First-principles data

PBEsol0+SOC run on Ba3Sr4O7 (No. 71), -1.2% uniaxial strain along [001] finished: computed band gap = 4.42 eV